Compound  Space group  Case  Method  Result
WSeTe  -  two-dimensional (2D) nanosheet, +1% uniaxial strain along the shortest lattice vector  DFT (PBEsol)  energy relative to the unstrained cell 1.091 meV/atom; uniaxial stress, positive in tension 1.051 N/m
Mg₂AsCl  R3m, #160  biaxially strained by +3% in the (0001) plane, cell otherwise fixed  DFT (PBEsol)  energy relative to the unstrained cell 14.62 meV/atom; mean in-plane stress, positive in tension 2.816 GPa